{"formula": "HfZrPt₂", "sg": "Amm2, No. 38", "xc": "DFT-r2SCAN", "nearest-neighbour bond length d(Zr–Pt) [Å]": 2.75, "nearest-neighbour bond length d(Hf–Pt) [Å]": 2.76}
{"formula": "Ti₃Mo₃B₄", "sg": "Amm2, No. 38", "xc": "DFT-r2SCAN", "small-sphere absorption in water over the 400–700 nm range [μm²/μm³]": 11, "small-sphere absorption in water over the 700–1350 nm range [μm²/μm³]": 4.1}
{"formula": "La2Pd3InSi4", "sg": "P-4m2", "xc": "DFT-r2SCAN", "nearest-neighbour bond length d(Pd–Si) [Å]": 2.44, "nearest-neighbour bond length d(In–Si) [Å]": 2.66, "nearest-neighbour bond length d(La–Si) [Å]": 3.25}
{"formula": "LaMnNiGe₂", "sg": "I4̄m2, No. 119", "xc": "DFT-r2SCAN", "single-crystal elastic constant C11 [GPa]": 182, "single-crystal elastic constant C12 [GPa]": 52.0, "single-crystal elastic constant C13 [GPa]": 72.4, "single-crystal elastic constant C33 [GPa]": 144, "single-crystal elastic constant C44 [GPa]": 54.3, "single-crystal elastic constant C66 [GPa]": 53.5}
{"formula": "Mg6PtIn2", "sg": "P-62m", "xc": "DFT-r2SCAN", "5d-projected local density of states at the Fermi level per eV per platinum atom": 0.13, "5s-projected local density of states at the Fermi level per eV per indium atom": 0.051, "5p-projected local density of states at the Fermi level per eV per indium atom": 0.66}
{"formula": "TiI₂Cl", "sg": "Cmcm, No. 63", "xc": "r²SCAN+U+rVV10", "nearest-neighbour bond length d(Ti–Cl) [Å]": 2.43, "nearest-neighbour bond length d(Ti–I) [Å]": 2.82}
{"formula": "RhPt2Cu5", "sg": "I4/mmm", "xc": "DFT-r2SCAN", "mean Bader charge on rhodium atoms [e]": -0.15, "mean Bader charge on platinum atoms [e]": -0.61, "mean Bader charge on copper atoms [e]": 0.27}
{"formula": "Ti5AgZn6", "sg": "Immm", "xc": "DFT-r2SCAN", "net magnetic moment μ [μ_B/atom]": 0.0}
{"formula": "PrPdIn₂", "sg": "I4mm, No. 107", "xc": "DFT-r2SCAN", "maximum ρλ over the transport axes [×10⁻¹⁶ Ω m²]": 66.4}
{"formula": "rock-salt YAs", "xc": "DFT-r2SCAN", "small-sphere absorption in water over the 400–700 nm range [μm²/μm³]": 12, "small-sphere absorption in water over the 700–1350 nm range [μm²/μm³]": 3.7}
{"formula": "TlCu₆O₈Cl", "sg": "Fm3̄m, No. 225", "xc": "DFT-HSE06", "computed bandgap Eg for a single spin orientation [eV]": 2.24}
{"formula": "Ba₈Ag₂Ge", "sg": "Cm, No. 8", "xc": "DFT-r2SCAN", "heat of formation [eV atom⁻¹]": -0.2}
{"formula": "Ca₂CuN", "sg": "Cmcm, No. 63", "xc": "DFT-r2SCAN", "remark": "metallic, and in good metals electrons carry most of the heat", "K/G": 1.72, "longitudinal acoustic velocity [km/s]": 5.35, "transverse sound velocity [km/s]": 3.06, "mean sound speed [km/s]": 3.40, "TD [K]": 379, "minimum lattice thermal conductivity κ_min [W m-1 K-1]": 0.89}
{"formula": "Ag₈Zn₂Al", "sg": "C2/m, No. 12", "xc": "DFT-r2SCAN", "average Bader volume per Ag atom [Å^3]": 17.8, "average Bader volume per Zn atom [Å^3]": 13.6, "average Bader volume per Al atom [Å^3]": 11.7}
{"formula": "ScSb₃Te₆", "sg": "R3̄m, No. 166", "xc": "r²SCAN+rVV10", "m*_DOS (electrons) [mₑ]": 1.3, "Nc at room temperature [cm⁻³]": 3.8e+19, "energy separation between the two lowest conduction bands [eV]": 0.00, "hole effective mass mh* [mₑ]": 0.54, "hole density-of-states effective mass [mₑ]": 1.2, "effective valence band density of states (300 K) [cm⁻³]": 3.4e+19}
{"formula": "Nb₂RuPtSn₂", "sg": "I4̄2d, No. 122", "xc": "DFT-r2SCAN", "single-crystal elastic constant C11 [GPa]": 260, "single-crystal elastic constant C12 [GPa]": 129, "single-crystal elastic constant C13 [GPa]": 128, "single-crystal elastic constant C33 [GPa]": 262, "single-crystal elastic constant C44 [GPa]": 73.4, "single-crystal elastic constant C66 [GPa]": 71.2}